DFT results

Compound, Case, Functional, Remark, Result
"breaking of the Al-N bond in a cluster model of AlN, Al(NH₂)₂(NH₃)-NHAl(NH₂)₂(NH₃), on reaction with H₃PO₄ in the aqueous phase", "pathway with the entering group first bound to the metal, at 1 M etchant with 3 more explicit waters", ωB97M-V/C-PCM//B3LYP-D4, "this method missed its lab check; the metal has fewer neighbors than in many solids, so may react far more easily than its film; the metal may hold too few waters; ωB97M-V's barriers on metals are below measured ones; forms with a further bridge, which can be much lower, were left out", "Gibbs energy barrier at 25 °C (largest rise from the reactants or any minimum reached first) 47.4 kJ/mol; log10 of the Eyring rate per bond in s⁻¹ (25 °C, 1 mol/L of etchant) 4.5"
"aqueous cleavage of the Si-Si bond of SiF-Si at a corner of a ten-atom cage cut from silicon and capped with H, as on a (111) face (a cluster model of silicon) by water (helped by NH3)", "associative pathway, 3 additional explicit waters, etchant concentration 1 mol/L", r²SCAN-D4/SMD//B3LYP-D4, this method missed its lab check, "Gibbs energy barrier at 25 °C (largest rise from the reactants or any minimum reached first) 44.0 kJ/mol; log10 of the Eyring rate per bond in s⁻¹ (25 °C, 1 mol/L of etchant) 5.1"
Si-Si oxidation in Si(SiH₃)₂F-SiH₃ (Si cluster model) by aqueous H₂O₂ + NH₃, "microsolvated by 3 additional waters, 1 M etchant with its components preassociated, oxidation via a stepwise route", PBE0-D3(BJ)/SMD//B3LYP-D4, this method missed its lab check, "Gibbs energy barrier at 25 °C (largest rise from the reactants or any minimum reached first) 29.6 kJ/mol; log10 of the Eyring rate per bond in s⁻¹ (25 °C, 1 mol/L of preassociated etchant) 7.6"
"breaking of the Al-As bond in a cluster model of AlAs, AlCl₂(H₂O)-AsH₂, on reaction with H₃PO₄ in the aqueous phase", "3 further explicit waters, etchant at 1 mol/L, a second alternative to the lowest path found, a path on which the metal first binds the new group", ωB97M-V/SMD//B3LYP-D4, "this method missed its lab check; the metal has fewer neighbors than in many solids, so may react far more easily than its film; the metal may hold too few waters; ωB97M-V's barriers on metals are below measured ones", Gibbs energy barrier at 25 °C (largest rise from the reactants or any minimum reached first) 22.5 kJ/mol
the aqueous cleavage of the Si-Ge bond of Si(GeH3)2(OH)-GeH3 (a cluster model of SiGe) by water (helped by H3PO4), "3 further explicit waters, etchant at 1 mol/L, an alternative to the lowest path found, associative path", r²SCAN-D4/SMD//B3LYP-D4, this method missed its lab check; ωB97M-V's barriers for Ge and SiGe are far above those from measured etch rates, Gibbs energy barrier at 25 °C (largest rise from the reactants or any minimum reached first) 97.3 kJ/mol
reaction of aqueous NH₂O⁻ with the SiH₂(OH)–AsH₂ cluster (As-doped Si model) breaking the Si–As bond, "associative pathway, 3 additional explicit waters, etchant concentration 1 mol/L", LC-ωPBE-D3(BJ)/SMD//B3LYP-D4, this method missed its lab check, "Gibbs energy barrier at 25 °C (largest rise from the reactants or any minimum reached first) 34.0 kJ/mol; log10 of the Eyring rate per bond in s⁻¹ (25 °C, 1 mol/L of etchant) 6.8"
"the aqueous cleavage of the Si-O bond of SiF-O at a corner of the cube Si8O12, whose other corners bear H (a cluster model of SiO2) by water", "3 further explicit waters, in pure water, an alternative to the lowest path found, associative path", ωB97M-V/SMD//B3LYP-D4, this method missed its lab check, Gibbs energy barrier at 25 °C (largest rise from the reactants or any minimum reached first) 65.9 kJ/mol
the aqueous cleavage of the Si-C bond of Si(OH)3-CH3 (a cluster model of a low-k organosilicate) by OH⁻, "no further explicit waters, etchant at 1 mol/L, associative path", LC-ωPBE-D3(BJ)/SMD//B3LYP-D4, "this method missed its lab check; B3LYP-D4 and ωB97M-V disagree, so the saddle may be misplaced; with so few waters the barrier may be far off", "Gibbs energy barrier at 25 °C (largest rise from the reactants or any minimum reached first) 123.0 kJ/mol; log10 of the Eyring rate per bond in s⁻¹ (25 °C, 1 mol/L of etchant) -8.8"
Sn–O bond cleavage in SnF₃-OSn(OH)₃ (a cluster model of SnO₂) by F⁻ in aqueous solution, "pathway with the entering group first bound to the metal, at 1 M etchant with 3 more explicit waters", ωB97M-V/SMD//B3LYP-D4, "this method missed its lab check; rough, as its top isn't a saddle; the metal has fewer neighbors than in many solids, so may react far more easily than its film; the metal may hold too few waters; ωB97M-V's barriers on metals are below measured ones; forms with a further bridge, which can be much lower, were left out", "Gibbs energy barrier at 25 °C (largest rise from the reactants or any minimum reached first) 79.5 kJ/mol; log10 of the Eyring rate per bond in s⁻¹ (25 °C, 1 mol/L of etchant) -1.1"
"breaking of the Al-N bond in a cluster model of AlN, AlF₂(H₂O)-NHAl(OH)₂(H₂O), on reaction with H₃PO₄ in the aqueous phase", "pathway with the entering group first bound to the metal, at 1 M etchant with 3 more explicit waters", ωB97M-V/C-PCM//B3LYP-D4, "this method missed its lab check; rough, as its top isn't a saddle; the metal has fewer neighbors than in many solids, so may react far more easily than its film; the metal may hold too few waters; ωB97M-V's barriers on metals are below measured ones; forms with a further bridge, which can be much lower, were left out", "Gibbs energy barrier at 25 °C (largest rise from the reactants or any minimum reached first) 47.5 kJ/mol; log10 of the Eyring rate per bond in s⁻¹ (25 °C, 1 mol/L of etchant) 4.5"
the aqueous cleavage of the Sn-O bond of SnF3-OSn(OH)3 (a cluster model of SnO2) by H3PO4, "3 further explicit waters, etchant at 1 mol/L, an alternative to the lowest path found, a path on which the metal first binds the new group", PBE0-D3(BJ)/SMD//B3LYP-D4, "this method missed its lab check; rough, as a constrained structure stands in for a saddle; the metal has fewer neighbors than in many solids, so may react far more easily than its film; the metal may hold too few waters; ωB97M-V's barriers on metals are below measured ones; forms with a further bridge, which can be much lower, were left out", Gibbs energy barrier at 25 °C (largest rise from the reactants or any minimum reached first) 65.7 kJ/mol
"aqueous oxidation of an edge SiF₂-Si linkage in an H-terminated 10-atom Si cluster that represents the (100) surface, by peracetic acid in the presence of HF", "microsolvated by 3 additional waters, 1 M etchant with its components preassociated, oxidation via a stepwise route", LC-ωPBE-D3(BJ)/SMD//B3LYP-D4, this method missed its lab check, "Gibbs energy barrier at 25 °C (largest rise from the reactants or any minimum reached first) 72.3 kJ/mol; log10 of the Eyring rate per bond in s⁻¹ (25 °C, 1 mol/L of preassociated etchant) 0.1"
the aqueous cleavage of the B-O bond of [BF3-OSiH3]⁻ (a cluster model of borosilicate glass) by water, "3 further explicit waters, in pure water, direct path with no adduct", r²SCAN-D4/SMD//B3LYP-D4, this method missed its lab check, "Gibbs energy barrier at 25 °C (largest rise from the reactants or any minimum reached first) 147.1 kJ/mol; log10 of the Eyring rate per bond in s⁻¹ (25 °C, in pure water) -13.0"
aqueous oxidation of the Si-Si bond of SiF3-SiH2PH2 (a cluster model of phosphorus-doped silicon) by peracetic acid, "microsolvated by 3 additional H2O, c(etchant) = 1 mol/L, oxidation in multiple steps", LC-ωPBE-D3(BJ)/SMD//B3LYP-D4, this method missed its lab check, "Gibbs energy barrier at 25 °C (largest rise from the reactants or any minimum reached first) 66.9 kJ/mol; log10 of the Eyring rate per bond in s⁻¹ (25 °C, 1 mol/L of etchant) 1.1"
Si–O bond cleavage in SiF₃-OSi(OH)₃ (a cluster model of SiO₂) by F⁻ in aqueous solution, "associative alternative to the lowest reaction path identified, at 1 M etchant with 6 more explicit waters", ωB97M-V/SMD//B3LYP-D4, this method missed its lab check, Gibbs energy barrier at 25 °C (largest rise from the reactants or any minimum reached first) 30.0 kJ/mol
the aqueous cleavage of the Ga-As bond of Ga(OH)2(H2O)-AsH2 (a cluster model of GaAs) by HF, "6 further explicit waters, etchant at 1 mol/L, an alternative to the lowest path found, a path on which the metal first binds the new group", PBE0-D3(BJ)/SMD//B3LYP-D4, "this method missed its lab check; the metal has fewer neighbors than in many solids, so may react far more easily than its film; the metal may hold too few waters; ωB97M-V's barriers on metals are below measured ones", Gibbs energy barrier at 25 °C (largest rise from the reactants or any minimum reached first) 86.2 kJ/mol
Si-Si oxidation in SiH₂F-SiH₃ (Si cluster model) by aqueous H₂O₂ + NH₃, "3 more H2O in the explicit shell, preassociated etchant at 1 mol/L, alternative to the lowest route, oxidation via several elementary steps", ωB97M-V/C-PCM//B3LYP-D4, this method missed its lab check, Gibbs energy barrier at 25 °C (largest rise from the reactants or any minimum reached first) 39.9 kJ/mol
"breaking of the Sn-O bond in a cluster model of SnO₂, Sn(OH)₂F-OSn(OH)₃, on reaction with HF in the aqueous phase", "pathway with the entering group first bound to the metal, at 1 M etchant with 3 more explicit waters", PBE0-D3(BJ)/SMD//B3LYP-D4, "this method missed its lab check; the metal has fewer neighbors than in many solids, so may react far more easily than its film; the metal may hold too few waters; ωB97M-V's barriers on metals are below measured ones; forms with a further bridge, which can be much lower, were left out", Gibbs energy barrier at 25 °C (largest rise from the reactants or any minimum reached first) 51.0 kJ/mol
the aqueous cleavage of the Si-O bond of Si(OSiH3)(OH)2-OSiH3 (a cluster model of SiO2) by OH⁻, "4 further explicit waters, etchant at 1 mol/L, associative path", PBE0-D3(BJ)/SMD//B3LYP-D4, this method missed its lab check, "Gibbs energy barrier at 25 °C (largest rise from the reactants or any minimum reached first) 71.4 kJ/mol; log10 of the Eyring rate per bond in s⁻¹ (25 °C, 1 mol/L of etchant) 0.3"
the aqueous cleavage of the Si-O bond of SiF3-OGa(OH)2(H2O) (a cluster model of a silicate of Ga) by OH⁻, "3 further explicit waters, etchant at 1 mol/L, an alternative to the lowest path found, associative path", ωB97M-V/C-PCM//B3LYP-D4, "this method missed its lab check; the metal has fewer neighbors than in many solids, so may react far more easily than its film; the metal may hold too few waters; forms with a further bridge, which can be much lower, were left out", Gibbs energy barrier at 25 °C (largest rise from the reactants or any minimum reached first) 36.8 kJ/mol
aqueous cleavage of the Si-Si bond of Si(OH)3-SiH2CH3 (a cluster model of carbon-doped silicon) by F⁻, "associative pathway, 3 additional explicit waters, etchant concentration 1 mol/L", PBE0-D3(BJ)/SMD//B3LYP-D4, this method missed its lab check, "Gibbs energy barrier at 25 °C (largest rise from the reactants or any minimum reached first) 78.0 kJ/mol; log10 of the Eyring rate per bond in s⁻¹ (25 °C, 1 mol/L of etchant) -0.9"
"aqueous cleavage of the Si-H bond of Si(OH)-H on an edge of a ten-atom cage cut from silicon and capped with H, as on a (100) face (a cluster model of silicon) by water (helped by NH3)", "associative alternative to the lowest reaction path identified, at 1 M etchant with 3 more explicit waters", ωB97M-V/SMD//B3LYP-D4, this method missed its lab check, Gibbs energy barrier at 25 °C (largest rise from the reactants or any minimum reached first) 76.3 kJ/mol
Si-Si oxidation in SiHF₂-SiH₃ (Si cluster model) by aqueous H₂O₂ + HCl, "single-step oxidation, alternative to the lowest path found, 3 added explicit waters, 1 M preassembled etchant", LC-ωPBE-D3(BJ)/SMD//B3LYP-D4, this method missed its lab check, Gibbs energy barrier at 25 °C (largest rise from the reactants or any minimum reached first) 97.1 kJ/mol
"Si(OH)₃-C₆H₅ cluster (modelling a low-k film, as deposited or after a plasma) undergoing Si-C bond cleavage by HF₂⁻ in water", "associative pathway, 3 additional explicit waters, etchant concentration 1 mol/L", LC-ωPBE-D3(BJ)/SMD//B3LYP-D4, this method missed its lab check, "Gibbs energy barrier at 25 °C (largest rise from the reactants or any minimum reached first) 127.2 kJ/mol; log10 of the Eyring rate per bond in s⁻¹ (25 °C, 1 mol/L of etchant) -9.5"